DFT results

With r2SCAN meta-GGA, we obtain for Ag1 Ga2 In3 S4 Se4 in P-4 a hole eff. mass (directional harmonic avg.) of 0.913 m_0, a maximum zone-centre phonon frequency ω_max of the modelled cell of 335.4 cm-1 and a mixing enthalpy with respect to P-42m AgIn₅S₄Se₄ and P-42m AgGa₅S₄Se₄ of 1.825 meV/atom. With HSE06 hybrid DFT, we obtain for As1 Ca1 Mg2 N1 in P4/mmm a V/N of 17.0 Å³ per atom. With r2SCAN meta-GGA, we obtain for Al1 La2 O6 Sc1 in P-6m2 a hole eff. mass (directional harmonic avg.) of 1.523 m_0. With r2SCAN+D3(BJ)-ATM, we obtain for Lu1 Nb1 O4 in P2₁/c a V/N of 12.7 Å³ per atom.